DFT results

V_O+N near the a-Al2O3/ZnO(11-20) interface, depth in a-Al2O3 = 0.5 Å, relative to interface 1 by HISS (remark: one site in one model; shallow levels aren't counted; the defect moves or rebonds away from this site; includes a wider rearrangement of the stack; a more oxidized form may be more stable; a charge that is stable in HSE06 wasn't tried in r2SCAN) → stable defect charge at E_F − E_V = 0, with E_V that of ZnO 5 e, q (E_F at ZnO CBM) -1 e